| compound | symmetry | case | method | result |
|---|---|---|---|---|
| CaPtGa | P-6m2, no. 187 | neutral antisite Pt on the Ga sublattice, 36-atom cell | r2SCAN+SOC | electronic density of states near the Fermi level (within about 0.4 eV) 0.498 states/eV per atom |
| TiTa4Mn5 (110) surface | P4/mmm, no. 123 | 6.4 Å film | DFT-PBEsol | electronic density of states near the Fermi level (within about 0.2 eV) 1.071 states/eV per atom; spin polarization near E_F -35.78 %; maximum spin magnetic moment on a single atom 1.781 μB |